intermetallic ScRuRhGa (F-43m) / HISS / computed band gap: 0.00 eV
BaAlSiN$_{3}$ (P2$_{1}$) / GW (G₀W₀@HSE06) / computed band gap: 4.48 eV
intermetallic RuRhPtAl$_{3}$ (Amm2), ε$_{biax}$ = +3% in the (001) plane / TM / computed band gap: 0.00 eV
In$_{3}$Al$_{3}$Sb$_{2}$As$_{4}$ (P3m1), ε$_{biax}$ = -1% in the (11-20) plane / DSH / computed band gap: 1.02 eV
Li$_{3}$Cl$_{2}$At (Imm2), ε$_{biax}$ = +2.4% in the (001) plane / LDA / computed band gap: 3.18 eV
Li$_{2}$TlAsI$_{6}$ (R-3), uniaxial strain ∥ [0001]: +2%, transverse dimensions constant / DD-r²SCANH / computed band gap: 3.10 eV
RbAu$_{2}$PS$_{4}$ (I222) / r²SCAN-L / computed band gap: 1.84 eV
LiYOS (P4/nmm) / HSEsol / computed band gap: 3.96 eV
titanium gallium sulfide Ti$_{2}$GaS (R3m) / HSE06 / computed band gap: 0.00 eV
MgAl2Se4 (I-42m), +1.5% biaxial strain in the (001) plane / GW (G₀W₀@r²SCAN) / computed band gap: 3.69 eV
Cs$_{2}$BaCaZnSe$_{4}$ (Cm), (010) biaxial strain, ε$_{∥}$ = +3%, ε$_{⊥}$ = 0 / DD-r²SCANH / computed band gap: 3.44 eV
Zr3Ti3Ge2As (P-62m) / PBEsol+DMFT / computed band gap: 0.00 eV
cadmium gallium tin arsenide CdGa$_{2}$SnAs$_{4}$ (I-42m) / r²SCAN0 / computed band gap: 1.34 eV
Sc$_{2}$AsTe (P6$_{3}$/mmc) / HISS / computed band gap: 0.00 eV
Sr$_{4}$TeSe$_{3}$ (P4/mmm) / GW (G₀W₀@HSE06) / computed band gap: 3.61 eV
lanthanum cobalt nickel arsenide LaCoNiAs$_{2}$ (F222) / PBEsol+DMFT / computed band gap: 0.00 eV